monoclinic Y2Se3 (space group C2/c) / r2SCAN / mean distance between the yttrium site and the 6 closest atoms: 2.860 angstrom
YSbO4 (space group P21/c) / r2SCAN / mean distance between the yttrium site and the 6 closest atoms: 2.270 angstrom
monoclinic BaSrY2Se6 (space group Cm) / r2SCAN / mean distance between the yttrium site and the 6 closest atoms: 2.852 angstrom
monoclinic YAlTe3 (space group P21/m) / r2SCAN / mean distance between the yttrium site and the 6 closest atoms: 3.107 angstrom
monoclinic CsRbYInO4 (space group P2/m) / r2SCAN / mean distance between the yttrium site and the 6 closest atoms: 2.311 angstrom
monoclinic Sc5YN6 (space group P2/m) / r2SCAN / mean distance between the yttrium site and the 6 closest atoms: 2.349 angstrom
monoclinic BaY2O3 (space group C2/m) / PBEsol / mean distance between the yttrium site and the 6 closest atoms: 2.364 angstrom
Y2CrN3 (space group C2/m) / PBEsol / mean distance between the yttrium site and the 6 closest atoms: 2.355 angstrom